monolayer of MoS2, then modified (added O: 0.7 per nm²), recoil ejection of SO from the surface, kick along the outward normal to the group SO as a whole, which has 3 S-Mo bonds to the surface and whose S lies 1.47 Å below the highest atom, 1.40 nm² cell at 0 K by r²SCAN → mean length of its S-Mo bonds to the surface (before the kick) 2.38 Å, S-O bond length within the group (before the kick) 1.47 Å, pre-recoil total Bader charge of the fragment -0.58 e, Bader charge on the kicked S atom before the kick 0.61 e, average Bader charge on the bonded Mo neighbours prior to recoil 1.11 e